Q: What does r²SCAN give for NaLiH4O2Cl2 (Cmcm, orthorhombic) (remark: doubtful: the cell and its end members may not have kept one structure)?
A: The mixing energy relative to LiH2OCl and NaH2OCl in the Cmcm structure is 4.449 meV/atom.

Q: What does DFT-LDA give for NaLi3H8O4Cl4 (C2/m, monoclinic) (remark: doubtful: it includes the strain energy of another functional's geometry)?
A: The mixing energy relative to LiH2OCl and NaH2OCl in the Cmcm structure is 4.196 meV/atom.